Simulation summary

Crystal  Symmetry  Theory  Result
tetragonal CaCu2Al2  I4/mmm  DFT (r2SCAN)  calculated bandgap energy 0.0 eV
orthorhombic CaMg6Ga  Amm2  DFT (r2SCAN)  absorption cross section per particle volume (C_abs/V) for a small sphere immersed in water, 400 to 700 nm 10 μm²/μm³; absorption cross section per particle volume (C_abs/V) for a small sphere immersed in water, 700 to 1350 nm 1.9 μm²/μm³
monoclinic Pd5P  C2/m  DFT (r2SCAN)  n(Pd 4d) per atom summed over filled states 9.2; occupied Pd 4d band center relative to the Fermi level -2.83 eV; n(P 3p) per atom summed over filled states 3.3; occupied P 3p band center relative to the Fermi level -5.66 eV
triclinic C9H8ClNO3  P-1  r2SCAN+rVV10  n(C 2p) per atom summed over filled states 2.7; barycentre of the filled part of the C 2p band referenced to the valence band edge Ev -4.95 eV; n(H 1s) per atom summed over filled states 0.6; barycentre of the filled part of the H 1s band referenced to the valence band edge Ev -5.87 eV; n(O 2p) per atom summed over filled states 4.5; barycentre of the filled part of the O 2p band referenced to the valence band edge Ev -4.85 eV